Simulation summary

Compound  Space group  Functional  ΔE_f [eV per atom]
rhombohedral GdTc3O12  R3c  r²SCAN  -1.84
orthorhombic Sr2Pt3Si  Pmm2  r²SCAN  -0.92
Fe5Ni3  Fmmm  r²SCAN  -0.03
SrAu6Bi2  Immm  r²SCAN  -0.22
orthorhombic YNiSn2  Cmcm  r²SCAN  -0.54
monoclinic Sr2Pd6BiSb  C2/m  r²SCAN  -0.58
triclinic C4H4O2  P-1  r²SCAN+rVV10  -0.28
tetragonal Ag2RhGa  P4/mmm  r²SCAN  -0.13
trigonal Ni2Pt7  P-31m  r²SCAN  -0.09
orthorhombic La12Co5Sn  Immm  r²SCAN  -0.14
tetragonal PaUS4  I4_1/amd  r²SCAN  -1.90
trigonal KIr2O6  P-31m  r²SCAN  -0.99
ScRh4Sn6  I-42m  r²SCAN  -0.53
Tl2PbSnCl6  P21/c  r²SCAN+rVV10  -1.26
MoPd2Pt3  Cmmm  r²SCAN  -0.20
orthorhombic Dy2OS2  Pnma  r²SCAN  -2.97